r²SCAN+rVV10 run on Ag3InGa2Se6 [I-4], (103)-oriented surface, 3 Ag termination above 2 Se, from the bulk band edges finished: electron affinity = 4.85 eV
r²SCAN with HSE06 band edges run on Bi2MgO4 [C2/m], Bi vacancy finished: emission width at 300 K (electron capture at charge -2) = 0.62 eV